Computed values

crystal & symmetry & case & theory & remark & result \\
\hline
NbAuAl$_2$ & P4/mmm & - & MS0 & - & density of electronic states g(E) within roughly 0.2 eV on either side of the Fermi level 0.351 states/eV per atom; mean magnitude of the group velocity on the Fermi surface 4.910 10⁵ m/s \\
Sn$_2$S$_2$SeTe & P3m1 & -1% [1$\bar{1}$00] uniaxial strain & r2SCAN+D3(BJ) & - & volume 25.8 Å3/atom \\
Zn$_2$Ga & P$\bar{3}$m1 & - & LDA & - & formation enthalpy 0.04 eV atom⁻¹ \\
CaPtAsN & P4/nmm & - & HSE06 & without LO-TO splitting & highest Γ-point phonon frequency 853 cm⁻¹ \\
B1 barium oxide & - & +2.4% [001] uniaxial strain & SevenNet-0 (machine-learned potential) & - & volume 22.2 Å3/atom \\
SnVS4 & P2/m & - & vdW-DF-C09 & - & volume 19.7 Å3/atom \\
Cd$_2$ZnSe$_3$ & P3m1 & - & r²SCAN & - & volume 26.7 Å3/atom \\
nadorite (PbSbO$_2$Cl) & - & - & PBEsol & - & static ε$_r$ 27.1 \\